Simulation summary

Q: What does HSE06 hybrid DFT give for an oxygen divacancy (VO–VO) in HfZrO4 [Pc] (polar orthorhombic phase, Hf and Zr in alternate (001) planes, charge -1, spin 1/2, on the O site with 2 Hf and 2 Zr at a mean 2.19 Å and the O site with 2 Hf and 2 Zr at a mean 2.19 Å, about C1 symmetry, nucleus: Zr with 6 O at 2.07 to 2.24 Å, 3.4 Å from the atom with the most spin) (remark: hardly checked against measurements for such a metal; this charge is never the stable one; much of the isotropic part may be the PAW potential's error; the isotropic part is numerically unsure by about 3 MHz; the orbital term is left out, and may be large; the isotropic part lacks core polarization)?
A: The isotropic ⁹¹Zr HFCC is 14.6 MHz.

Task: estimate the HSE06 on r2SCAN+rVV10 geometries result for Ba-doped polar orthorhombic Hf0.5Zr0.5O2 (Pca2₁) with Ba on 6.25% of cation sites and charge-compensating vacancies on 3.12% of O sites ((111) film at -2% biaxial strain, one quasi-random Hf15Zr15Ba2O62 cell) (remark: not checked against measurements).
Answer: calculated band gap (counting any defect levels) 5.4 eV

Task: estimate the scalar-relativistic MP2 result for the Nb + Lu system (two neutral atoms in free space) (lowest electronic state found, spin-unrestricted) (remark: unlike r2SCAN's).
Answer: N_α − N_β at R = 1.4 Å 2, N_α − N_β at R = 1.5 Å 2 and N_α − N_β at R = 1.6 Å 2

Task: estimate the PBE0-D3(BJ)//ωB97X-D3(BJ) result for the gas-phase ion-pair formation e⁻ + InH3(NMe3) → InH2(NMe3)⁺ + H⁻ + e⁻ (remark: not checked against measurements).
Answer: thermodynamic energy threshold E_thr at 0 K 7.89 eV

Task: estimate the r2SCAN+rVV10 result for InMe3 adsorbed on θ-TaN(0001), with a full layer of NH in the places of the next N (coverage 1.12 per nm², intact) (remark: an idealized termination).
Answer: closest nonbonded contact between adsorbate In and surface Ta 4.00 Å

Task: estimate the scalar-relativistic r2SCAN result for the Tc + Cd system (two neutral atoms in free space) (lowest electronic state found, classical scattering by the repulsive part of the potential, by centre-of-mass energy) (remark: not checked against measurements).
Answer: transport cross-section σ_tr at E = 100 eV 5.11 Å², transport cross-section σ_tr at E = 300 eV 3.21 Å², transport cross-section σ_tr at E = 1000 eV 1.84 Å² and transport cross-section σ_tr at E = 3000 eV 1.01 Å²

Q: What does r2SCAN+rVV10 give for the reaction GeH4(g) + Cl* → H* + GeH3Cl(g) (exchange with a surface group; the two bonds swap partners) at a surface Si atom on biaxially strained Cl-covered Si(001)-(2×1), ε = +3.0% (2.51 nm² cell)?
A: The zero-point vibrational contribution to the activation energy out of the adsorbed precursor state is 0.00 eV, the zero-point vibrational energy (ZPVE) correction to the TS energy, relative to the separated reactants is 0.01 eV, the ZPE(adsorbed state before reaction) − ZPE(separated reactants) is 0.01 eV and the ZPE contribution to the overall reaction energy, with reactants and products both at infinite separation is 0.03 eV.

Q: What does harmonic transition-state theory on RPBE//rev-vdW-DF2 give for the reaction Si3H8* + Cl* → SiH3SiH2SiH2* + HCl* on Mo/Si-terminated tetragonal MoSi2(110) (remark: an adsorbate has partly split)?
A: The 200 °C forward rate constant per site at unit coverages, log10(k/s⁻¹) is 1.6, the 300 °C forward rate constant per site at unit coverages, log10(k/s⁻¹) is 3.6 and the 400 °C forward rate constant per site at unit coverages, log10(k/s⁻¹) is 5.0.

Task: estimate the PBEsol + defect scattering theory result for substitutional F (F_Ti) in the off-centre configuration in TiSi2 [Fddd] (with a the shortest axis and c the longest) (remark: not checked against measurements).
Answer: direction-averaged residual resistivity per atomic percent in the dilute limit 36.3 μΩ cm per at.%

Q: What does scalar-relativistic CCSD(T) give for the Co + Au system (two neutral atoms in free space) (lowest electronic state found, relative to the separate atoms) (remark: not checked against measurements)?
A: The energy relative to the separated atoms at R = 0.35 Å is 7592.4 eV, the energy relative to the separated atoms at R = 0.9 Å is 262.0 eV, the energy relative to the separated atoms at R = 1 Å is 162.3 eV, the energy relative to the separated atoms at R = 1.1 Å is 102.8 eV, the energy relative to the separated atoms at R = 1.2 Å is 65.69 eV and the energy relative to the separated atoms at R = 1.3 Å is 41.99 eV.

Task: estimate the DLPNO-CCSD(T)/CBS//B3LYP-D4 plus ωB97M-V/SMD solvation result for the aqueous reaction HF + H8O12Si4 (SMILES O[Si]1(O)O[Si](O)(O)O[Si](O)(O)O[Si](O)(O)O1) → Si(OH)3(OSi(OH)2(OSi(OH)2(OSiF(OH)2))) (undissociated molecules at 1 mol/L in pure water, no explicit solvent) (remark: checked against only a few measurements; the continuum hydrates HF too weakly).
Answer: free-energy change ΔG from reactants to products at 25 °C -14.7 kJ mol⁻¹

Task: estimate the RPBE on rescaled rev-vdW-DF2 geometries result for Si adsorbed on Al/Rh-terminated RhAl(110) (1.3 Si atoms/nm², most stable site) (remark: the same calculation in rev-vdW-DF2 missed its lab check on pure metals).
Answer: adsorption energy (Si taken from solid Si, negative if exothermic) -0.02 eV

Task: estimate the r2SCAN meta-GGA result for Sc3NiSi3 [C2/m] (r2SCAN structure, axes b < a < c).
Answer: ρ·λ (constant-MFP model, with ρ taken as 3/Tr σ) 24.5 ×10⁻¹⁶ Ω m²

Task: estimate the transition-state theory on optB88-vdW//r2SCAN+rVV10 result for the reaction SiH4 → SiH3* + H* on pristine Ru(0001) (1.01 nm² cell, gas at 10 Pa) (remark: r2SCAN+rVV10 missed its lab check on sticking probabilities; a lower, reacted state exists; an upper limit; no saddle was found; other bonds change too).
Answer: log10 of the net turnover frequency in s⁻¹ at 150 °C, neglecting competing reactions 4.7, log10 of the net turnover frequency in s⁻¹ at 250 °C, neglecting competing reactions 4.6, log10 of the net turnover frequency in s⁻¹ at 350 °C, neglecting competing reactions 4.6 and log10 of the net turnover frequency in s⁻¹ at 450 °C, neglecting competing reactions 4.5

Q: What does HSE06 on r2SCAN geometries give for an O atom (bonded to 1 In, 2 Ga and 1 Zn; 2.80 Å from the defect) at an O vacancy holding two H (charge +2; as one H on metal and a hydroxyl; the missing O was bonded to 1 In, 1 Ga and 1 Zn; nearest metals In at 2.0 Å, Ga at 2.0 Å, Zn at 2.5 Å, Zn at 2.9 Å and Ga at 2.9 Å) in amorphous InGaZnO4 (cooled at 3 K/ps) (remark: such values missed their lab check; a learned potential made the glass)?
A: The C_Q (e²qQ/h) of ¹⁷O is -4.83 MHz.

Q: What does r2SCAN meta-GGA give for vacant O site near the boundary between non-crystalline HfO2 and non-crystalline InGaZnO4 (0.0 Å into the amorphous HfO2 from interface 1, total charge +2, reaction: H in the O vacancy + H on a nearby anion → the vacancy + H2) (remark: one path at one site in one model; may include a change elsewhere in the stack; the products have a lower arrangement; only H's modes are counted; not checked against measurements)?
A: The ZPE correction to the forward barrier (H) is -0.102 eV, the ZPE correction to the forward barrier (D) is -0.072 eV, the zero-point shift of the backward barrier, protium is -0.011 eV, the ZPE(transition state) − ZPE(final state) for deuterium is -0.008 eV, the ΔZPE of reaction for H is -0.091 eV and the ZPE correction to the reaction energy (D) is -0.065 eV.

Task: estimate the HSE06 hybrid DFT result for As on O's site in rutile SnO2 [P42/mnm].
Answer: distance between As and its nearest neighbor Sn in the 0 charge state 2.37 Å and displacement of As from the lattice site in charge state 0 0.48 Å

Task: estimate the r2SCAN ΔSCF on r2SCAN+rVV10 geometries result for an O atom (bonded to 2 H, and to Mo of the surface) of intact adsorbed H2O on bare Mo(110) surface (coverage 0.89 per nm²) (remark: at best metastable, as a reacted form is lower).
Answer: oxygen 1s electron binding energy below the Fermi level after calibration against a single experimental peak 533.64 eV

Task: estimate the transition-state theory on PBEsol result for a single Co adatom on one layer of pseudomorphic Co on Cu(100) (remark: not checked against measurements; the added element's arrangement is assumed).
Answer: jump rate per path along the easiest diffusion direction at 25 °C 0.020 s⁻¹, jump rate per path along the easiest diffusion direction at 100 °C 14 s⁻¹, jump rate per path along the easiest diffusion direction at 250 °C 26000 s⁻¹ and jump rate per path along the easiest diffusion direction at 400 °C 1.7e+06 s⁻¹

Q: What does r2SCAN+rVV10 give for polar orthorhombic (Pca21) HfO2 with 6.25% Si on the cation sites, the dopants filling adjacent cation planes in turn, normal to the b axis (stress-free, Hf30Si2O64 cell)?
A: The cell volume normalized per cation site is 32.97 Å³ and the average anion off-centring along the polar direction, relative to the fluorite sites is 0.225 Å.

Task: estimate the scalar-relativistic LDA result for the Y + Te system (two neutral atoms in free space) (lowest electronic state found, head-on collision, by centre-of-mass energy) (remark: not checked against measurements).
Answer: apsis of the collision at 1000 eV 0.700 Å and apsis of the collision at 3000 eV 0.4947 Å

Task: estimate the transition-state theory on optB88-vdW//r2SCAN+rVV10 result for the reaction [C4H9O3P]H* + HfCp2Me2 → [C4H9O3P]Hf(C5H5)2Me* + CH4 (HfCp2Me2 = bis(cyclopentadienyl)dimethylhafnium) at a full inhibitor layer of butylphosphonic acid (bound by BuPO3H2 + OH* → PC4H10O3* + H2O; 3.4 per nm²), less one molecule per cell, on amorphous SiO2 surface bearing 4.1 OH groups per nm² (1.45 nm² cell, gas at 10 Pa) (remark: not checked against measurements; one patch of a glass that a learned potential made; the slab has a lower form; with estimated vibrations).
Answer: Arrhenius activation energy for reaction from the adsorbed state (250 °C) 0.60 eV, log10 of the surface reaction rate constant relative to the adsorbed state, k in s⁻¹, T = 250 °C 5.9, log10 k_r (reverse reaction, k_r in s⁻¹) at 250 °C -16.5, E_a for desorption of the gaseous product (Arrhenius, 250 °C) 0.29 eV, common logarithm of k_des in s⁻¹ for the volatile product at 250 °C 9.7 and log10 of the reactive sticking coefficient at 250 °C -2.0

Q: What does r2SCAN meta-GGA give for an extra Mg atom in densified amorphous SiO2 (charge +1, Fermi level at mid-gap, mean over cells' lowest sites) (remark: not checked against measurements; the glass is a bond-switching model; charge or spin leaves the guest in some cells)?
A: The dissolution energy relative to bulk Mg is 0.53 eV and the solution energy (atomic Mg reference) is -1.18 eV.

Q: What does r2SCAN molecular dynamics give for one impact of a neutral 4 eV Xe atom on pristine Pt(111) (incident at 45° from the normal, on a line that passes 0.94 Å from Pt at the top and 1.90 Å from Pt at the top, slab at 0 K, depths below the host's highest atom, negative above it) (remark: the total energy wasn't well conserved; one trajectory, not a mean)?
A: The kinetic energy of the target slab 137.1 fs into the simulation is 0.33 eV, the kinetic energy of the target slab 173.1 fs into the simulation is 0.52 eV, the kinetic energy of the target slab 245.1 fs into the simulation is 0.42 eV, the kinetic energy of the target slab 311.1 fs into the simulation is 0.51 eV, the kinetic energy of the target slab 347.1 fs into the simulation is 0.66 eV and the kinetic energy of the target slab 419.1 fs into the simulation is 0.59 eV.

Q: What does detailed balance with unit sticking on r2SCAN+rVV10//rev-vdW-DF2 give for Al(N(CH3)2)2(EtCp) adsorbed on Al-terminated RuAl(100) (remark: the same calculation in rev-vdW-DF2 missed its lab check on binding energies)?
A: The lg(k_des/s⁻¹) at T = 200 °C is -12.7, the lg(k_des/s⁻¹) at T = 300 °C is -6.6 and the lg(k_des/s⁻¹) at T = 400 °C is -2.4.

Task: estimate the optB88-vdW//rev-vdW-DF2 result for NH3 adsorbed on Ir(111) precovered with 5.8 NH per nm² (1.03 nm² cell) (remark: the same calculation in rev-vdW-DF2 missed its lab check on clean surfaces).
Answer: surface binding energy of the adsorbate, E_b (negative if bound) -0.62 eV and change in adsorption energy relative to the clean surface (positive = weaker binding) 0.66 eV

Q: What does ωB97X-D3(BJ) give for gaseous Os(OH)⁻ (quintet, anion of: hydroxoosmium)?
A: The harmonic wavenumber of normal mode 1 of 3 in order of increasing frequency is 488 cm^-1, the harmonic wavenumber of normal mode 2 of 3 in order of increasing frequency is 607 cm^-1 and the harmonic wavenumber of normal mode 3 of 3 in order of increasing frequency is 3837 cm^-1.

Task: estimate the HSE06 hybrid DFT result for an O vacancy (charge +1; the missing O was bonded to 1 In, 1 Ga and 2 Zn; nearest metals Ga at 1.8 Å, In at 2.0 Å, Zn at 2.1 Å, Zn at 2.1 Å and Zn at 3.5 Å) in amorphous In-Ga-Zn oxide (In:Ga:Zn = 1:3:6) (remark: not checked against measurements; a learned potential made the glass).
Answer: relative energy referenced to the average of the two adjacent charge states (if positive, not stable at any Fermi level) 0.75 eV

Q: What does r2SCAN+rVV10 give for HF-treated ZnO(10-10) (wurtzite, bare before treatment, 4.5 molecules adsorbed per nm²) (1.34 nm² cell) (remark: a rebuilt layer, which a real surface needn't reach; from a provisional projection)?
A: The avg. ICOHP (O–Zn back bonds, intact), before modification, surface O binding 1 added H is -2.56 eV and the mean ICOHP of the intact O–Zn back bonds after modification, for surface O bonded to 1 added H is -1.67 eV.

Task: estimate the RPBE//rev-vdW-DF2 result for the Si-terminated HfSi(210) slab with HCN adsorbed (bulk axes b < c < a) (remark: the same calculation in rev-vdW-DF2 missed its lab check on binding energies).
Answer: harmonic Gibbs free energy of adsorption at 10 Pa and 200 °C 0.29 eV, harmonic Gibbs free energy of adsorption at 10 Pa and 300 °C 0.55 eV and harmonic Gibbs free energy of adsorption at 10 Pa and 400 °C 0.81 eV

Q: What does scalar-relativistic CCSD(T) give for an isolated pair of neutral Mg and Mo atoms (lowest electronic state found, relative to the separate atoms) (remark: not checked against measurements)?
A: The energy relative to the separated atoms at R = 0.6 Å is 557.6 eV, the energy relative to the separated atoms at R = 0.7 Å is 333.9 eV, the energy relative to the separated atoms at R = 0.9 Å is 144.1 eV, the energy relative to the separated atoms at R = 1 Å is 97.31 eV, the energy relative to the separated atoms at R = 1.1 Å is 65.82 eV and the energy relative to the separated atoms at R = 1.2 Å is 43.64 eV.

Q: What does rev-vdW-DF2 give for the reaction Rh(acac)3* → Rh(CH3C(O)CHC(CH2)O)(acac)2* + H* on Rh(111) precovered with 15.9 Si per nm² (1.57 nm² cell, acac: acetylacetonate) (remark: this method missed its lab check on clean surfaces' barriers; it binds differently on the clean surface; the clean surface's cell may differ in width)?
A: The TS energy shift, covered minus clean surface, gas-referenced is 3.02 eV.